Calculated properties

According to HSE, Ge on Si's site next to a vacancy of N in beta-Si3N4 (P63/m) (charge -2, spin 1/2, on the N site with 3 Si at a mean 1.74 Å, about Cs symmetry, nucleus: N with 2 Si at 1.66 to 1.67 Å and 1 Ge at 2.15 Å, 2.15 Å from the atom with the most spin, mean of 2 alike) has a principal component of A(¹⁴N) with the smallest absolute value of 34.4 MHz, a ¹⁴N principal hyperfine coupling constant (middle by magnitude) of 34.4 MHz, a principal ¹⁴N hyperfine coupling constant of largest magnitude of 46.2 MHz and a core-polarization contribution to the ¹⁴N isotropic hyperfine coupling constant of -3.24 MHz.

At the HSE level, O incorporated on the N sublattice next to a Ga vacancy in GaN (charge 0, spin 1, about Cs symmetry, nucleus: N with 3 Ga at 1.92 to 1.93 Å, with the most spin, mean of 2 alike) (remark: the ground state is unsure) shows a principal component of A(¹⁴N) with the smallest absolute value of -0.79 MHz, a ¹⁴N principal hyperfine coupling constant (middle by magnitude) of -0.93 MHz, a principal ¹⁴N hyperfine coupling constant of largest magnitude of 56.2 MHz and a core-polarization contribution to the ¹⁴N isotropic hyperfine coupling constant of -19.4 MHz.

According to HSE, Al incorporated on the Si sublattice in sinoite (Si2N2O) (charge +1, spin 1, about C1 symmetry, nucleus: N with 2 Si at 1.69 to 1.71 Å and 1 Al at 1.79 Å, 2.9 Å from the atom with the most spin) has a principal component of A(¹⁴N) with the smallest absolute value of 1.49 MHz, a ¹⁴N principal hyperfine coupling constant (middle by magnitude) of 1.75 MHz, a principal ¹⁴N hyperfine coupling constant of largest magnitude of 7.19 MHz and a core-polarization contribution to the ¹⁴N isotropic hyperfine coupling constant of -1.93 MHz.